formula; system; functional; average Cr–N(ring) bond length [Å]; ⟨r(Cr–OH2)⟩ [Å]; number of solute–H···OH₂ hydrogen bonds to the outer waters; number of H-bonds accepted from outer-shell waters
[Cr(C2H3N3)(H2O)5]³⁺ in aqueous solution; "octahedral, quartet, ligand bound by 1 ring N, protonated at ring N; ligand, in any protonation state: 1,2,4-triazole"; B3LYP-D4/C-PCM with 12 explicit outer waters; 2.050; 1.995; 10; 1